First-principles data

interstitial B at the coincidence interface of tetragonal WSi2(110) with Ti-terminated TiN(111), one solute atom per 0.71 nm², matched at 4:9 surface cells, rotated by 0.2°, TiN strained by 1.2% and 0.4% by RPBE (remark: not checked against measurements; an idealized interface, with no sites tried inside the TiN) => segregation energy from an interstitial site in bulk WSi2 (negative if bound) (most stable site) -2.12 eV